Computed values

Task: estimate the MS-PBEl result for CrMoB4 (P6/mmm, hexagonal).
Answer: magnetic moment 0.4 μB/atom

Task: estimate the MGGAC result for BaMnBi2O8 (C2/m, monoclinic).
Answer: magnetic moment 0.2 μB/atom